Calculated properties

barium tetratitanate (space group No. 59), Ba interstitial (Ba_i) by r2SCAN with HSE06 band edges (remark: further charges may be stable) → photoluminescence linewidth at 300 K for recombination of a valence-band hole with the defect in charge state +1 0.61 eV
V3IrO9 (space group No. 15), F incorporated on the O sublattice (F_O), crystallographic site 8f, atomic coordinates (0.1, 0.39, 0.91) by r2SCAN with HSE06 band edges (remark: further charges may be stable) → FWHM at 300 K of the luminescence from electron capture by a centre of charge +1 0.29 eV
calcium indium sulfide (space group No. 66), Sn incorporated on the In sublattice (Sn_In) by r2SCAN with HSE06 band edges → photoluminescence linewidth at 300 K for recombination of a valence-band hole with the defect in charge state 0 0.51 eV
Be2Sn2As3P (space group C2), O on As's site, site 4c at 0.25 0.74 0.7 by r2SCAN with HSE06 band edges (remark: further charges may be stable) → photoluminescence linewidth at 300 K for recombination of a valence-band hole with the defect in charge state -2 0.22 eV